## UIn2Te3 [C2/m, No. 12]
r2SCAN+rVV10 results
volume per atom: 34.0 Å³ per atom

## Pd3Sr2Si5 [Ibam, No. 72]
r²SCAN results
volume per atom: 18.3 Å³ per atom

## Mg5Pd4Al4 [I4/m]
r²SCAN results
volume per atom: 17.2 Å³ per atom

## MnAgO3 [P4/mbm, No. 127]
r2SCAN+U results
volume per atom: 10.3 Å³ per atom

## C14H11ErN2O11 [P-1, No. 2]
r2SCAN+rVV10 results
volume per atom: 9.6 Å³ per atom

## Ni4Co2Sr3P6 [Immm, No. 71]
r²SCAN results
volume per atom: 16.7 Å³ per atom

## ScAgGeS3 [Pnma, No. 62]
r²SCAN results
volume per atom: 20.9 Å³ per atom

## Pt2CsTe3 [R-3m, No. 166]
r2SCAN+rVV10 results
volume per atom: 32.5 Å³ per atom